First-principles data

Calculations on substitutional cobalt in silicon-I (charge 0, spin 1/2, about C3v symmetry, nucleus: Si with 4 Si at 2.35 to 2.38 Å, 3.81 Å from the atom with the most spin, mean of 6 alike) with HSE (remark: not fully relaxed; may be spin-contaminated) yield a site spin magnetisation (Voronoi-cell integration) of -0.023 electrons, a p contribution to the site's PAW-sphere spin magnetisation of -0.009 electrons and a Nd↑ − Nd↓ in the atom's PAW sphere of -0.001 electrons.